Computed values

- TiTaNbN3 (Imm2): DFT-r2SCAN density of states within about 0.2 eV of the Fermi level 0.383 states/eV per atom
- LaRh2InPb (I4mm): DFT (LDA) density of states within about 0.2 eV of the Fermi level 0.597 states/eV per atom
- PbZnSe2 (R-3m): DFT-r2SCAN (remark: doubtful) density of states within about 0.2 eV of the Fermi level 0.027 states/eV per atom
- AuCu3Sn4 (C2/m), +1.6% biaxial strain in the (001) plane: DFT-PBEsol density of states within about 0.2 eV of the Fermi level 0.328 states/eV per atom, energy relative to the unstrained cell 4.622 meV/atom, mean in-plane stress, positive in tension 2.293 GPa